Computed values

| Crystal | System | Functional | Remark | Intrinsic coercive field from the path's steepest slope (forward) [MV/cm] | Intrinsic coercive field from the path's steepest slope (backward) [MV/cm] |
|---|---|---|---|---|---|
| Hf0.5Zr0.5O2:Y (Pca2₁, 6.25% cation-site substitution, 1.56% of O sites vacant for charge balance) | (111)-oriented film at +1% epitaxial strain, biaxial, one Hf15Zr15Y2O63 special quasirandom structure, uniform switching through the t-phase | PBEsol | the same calculation in r2SCAN+rVV10 missed its lab check; real films switch at far lower fields | 10.7 | 8.4 |
| wurtzite GaN with Ca on 4.17% of the cation sites and Zr on 4.17% of the cation sites | stress-free, one quasi-random Ga44Ca2Zr2N48 cell, uniform polarization reversal through the layered hexagonal structure | r2SCAN | the same calculation in r2SCAN+rVV10 missed its lab check; real films switch at far lower fields | 35.3 | 34.2 |